Crystal, Symmetry, System, Method, Remark, Result
orthorhombic Zr-Nb-In compound ZrNb7In20, "Pmm2, no. 25", -, DFT (r2SCAN), -, heat of formation -0.16 eV atom⁻¹
α-Ga2O3, R-3c, (01-15) surface, r2SCAN+rVV10, -, E_surf 1.84 J/m^2
orthorhombic magnesium scandium selenide (MgSc2Se4), "Imma, no. 74", -, DFT (r2SCAN), -, heat of formation -1.80 eV atom⁻¹
monoclinic ordered Hf1.5Zr0.5N(112) slab, "C2/m, no. 12", -, DFT (r2SCAN), -, E_surf 1.78 J/m^2
monoclinic ordered BaZr0.5Ti0.5S3, "Pc, no. 7", -, r2SCAN+rVV10, -, heat of formation -2.05 eV atom⁻¹
trigonal ordered Sn0.5Ge0.5F3, "P312, no. 149", -, r2SCAN+rVV10, -, total magnetic moment per atom 0.00 Bohr magnetons per atom
cubic Y-Ni-In compound YNi4In, "F-43m, no. 216", -, DFT (r2SCAN), -, V/N 14.2 Å³ per atom
tetragonal Rh-Ga-Sn compound Rh4Ga3Sn, "P4/mmm, no. 123", -, DFT-PBEsol, -, heat of formation -0.61 eV atom⁻¹
Ta3Ir4Al2Sb3, Fmm2, (113) surface, r2SCAN+rVV10, may be polar, E_surf 2.29 J/m^2
monoclinic hafnium molybdenum carbide (Hf4MoC5), "C2/m, no. 12", -, DFT (r2SCAN), -, rigidity modulus 200 GPa; E 479 GPa
orthorhombic silver iridium oxide (Ag2Ir2O7), "Imma, no. 74", -, DFT (r2SCAN), -, heat of formation -0.61 eV atom⁻¹
triclinic ordered Sr2Ag3Hg0.5Cd0.5As3O12, "P-1, no. 2", -, r2SCANh, -, calculated bandgap energy 2.19 eV